{"formula": "α-cristobalite SiO2(101) surface with 4.9 single silanol groups/nm²", "case": "reaction O-Hf(OiPr)3* → O-HfH(OiPr)2* + Me2C=O (β-hydride elimination; following O-H* + Hf(OiPr)4 → O-Hf(OiPr)3* + iPrOH; the grafted Hf is bonded to one O and one OH of the surface), 1.63 nm² supercell", "xc": "rev-vdW-DF2//r2SCAN+rVV10", "remark": "not checked against measurements", "reaction barrier [eV]": 1.64, "reverse barrier from the adsorbed products [eV]": 0.02, "maximum rise in energy from any state to a later one on the full reaction and desorption profile [eV]": 2.59}
{"formula": "hydrogen-passivated germanium (001) surface with 2×1 periodicity", "case": "reaction AsH3(g) + H* → AsH2* + H2(g) (exchange with a surface group; the two bonds swap partners) at a surface Ge atom, 2.56 nm² surface cell", "xc": "r2SCAN+rVV10", "remark": "not checked against measurements", "Ea from the adsorbed state [eV]": 1.83, "ΔETS with reactants at infinite separation as reference [eV]": 1.63, "reverse barrier from the adsorbed products [eV]": 2.16, "maximum uphill energy along the full pathway through desorption, from any state to any later one [eV]": 1.83}